Computed values

r2SCAN run on orthorhombic iron disulphide, no spin finished: E_f = -0.52 eV per atom [experiment: FeS2 (marcasite, Pnnm): formation enthalpy = -0.585 eV/atom (298 K)]
r2SCAN run on KGaH4 (potassium tetrahydrogallate) [Cmcm, #63] finished: E_f = -0.23 eV per atom
r2SCAN run on CsCuF5 [P4/mmm] finished: E_f = -1.89 eV per atom
r2SCAN run on LiNi5CoO8 [P-1] finished: E_f = -1.25 eV per atom
PBE run on Na3As-type trirubidium arsenide [P63/mmc, #194], no spin finished: E_f = -0.26 eV per atom
r2SCAN+rVV10 run on Cs2CdI4 [P4/nbm] finished: E_f = -1.31 eV per atom
r2SCAN+U run on PdVF6 [P-1, #2] finished: E_f = -2.42 eV per atom
r2SCAN+rVV10 run on BaNiSi [P4/nmm, #129] finished: E_f = -0.52 eV per atom